Computed values

orthorhombic tantalum(V) nitride, Mo dopant on a Ta site (Mo_Ta), 8f site, 6-fold N coordination, ⟨d⟩ = 2.09 Å
functional: r²SCAN
net atomic charge of Mo from Bader analysis, defect charge state +1: 2.40 e
net atomic charge of Mo from Bader analysis, defect charge state 0: 2.24 e
net atomic charge of Mo from Bader analysis, defect charge state -1: 2.04 e

GaAl7N8 (space group Cm), Mo on Al's site, an ordered alloy, on the 4b site with 4 N neighbours at a mean 1.89 Å
functional: r²SCAN
remark: this charge state isn't settled
net atomic charge of Mo from Bader analysis, defect charge state 0: 1.53 e
net atomic charge of Mo from Bader analysis, defect charge state -1: 1.14 e

Dy2O3 (dysprosium oxide) (space group Ia-3), Mo at an interstitial site (Mo_i)
functional: r²SCAN
net atomic charge of Mo from Bader analysis, defect charge state 0: 0.52 e

ferroelectric lithium niobate (space group R3c), Mo at an interstitial site (Mo_i)
functional: r²SCAN
remark: the guest may have taken a host atom's site
net atomic charge of Mo from Bader analysis, defect charge state +6: 2.90 e
net atomic charge of Mo from Bader analysis, defect charge state +5: 2.63 e
net atomic charge of Mo from Bader analysis, defect charge state +4: 2.34 e
net atomic charge of Mo from Bader analysis, defect charge state +3: 2.02 e

α-alumina, Mo at an interstitial site (Mo_i)
functional: r²SCAN
remark: may be far off, from a poor partition
net atomic charge of Mo from Bader analysis, defect charge state +6: 2.85 e
net atomic charge of Mo from Bader analysis, defect charge state +2: 1.10 e
net atomic charge of Mo from Bader analysis, defect charge state +1: 0.52 e
net atomic charge of Mo from Bader analysis, defect charge state 0: -0.05 e
net atomic charge of Mo from Bader analysis, defect charge state -4: -2.28 e